First-principles data

crystal & system & functional & remark & n-type Schottky barrier height [eV] & hole Schottky barrier height [eV] \\
\hline
P_Si substitutional defect at the Si(110)/C49-TiSi$_2$(021) interface & impurity sheet density 1.19×10¹⁴ cm⁻² & HSE06 hybrid DFT & an idealized interface; the same calculation in r2SCAN failed its lab check & 0.58 & 0.57 \\